{"compound": "reaction MoCp(CO)2(NO)(g) + 6 O2(g) → Mo(s) + 7 CO2(g) + 5/2 H2(g) + NO(g)", "method": "rev-vdW-DF2", "remark": "this method missed its lab check, putting depositions too far uphill", "ΔEel for the reaction [eV]": -22.78, "Gibbs reaction energy at 200 °C, all gases at 1 bar each [eV]": -24.91, "Gibbs reaction energy at 300 °C, all gases at 1 bar each [eV]": -25.29, "Gibbs reaction energy at 400 °C, all gases at 1 bar each [eV]": -25.68}